DFT results

MgZnSi2P4 (I-4) by r²SCAN → average volume per atom 19.9 Å³ per atom
Fe6Ga2B (P-62m) by r²SCAN → enthalpy of formation -0.14 eV atom⁻¹